Calculated properties

DFT (r2SCAN) gives the (001) surface of FeB-type YPt in Pnma (11.0 Å film) (remark: doubtful: it includes the strain energy of another functional's geometry) a surface energy of 1.49 J/m².

DFT (LDA) gives GaAl2As3 (11-20) in P3m1 (4.0 Å slab) (remark: doubtful: it includes the strain energy of another functional's geometry) a surface energy of 0.72 J/m².